Calculated properties

Al₅Ir₂Ni₅GeSi₂ (space group R3m, no. 160)
functional: r²SCAN
calculated bandgap: 0.00 eV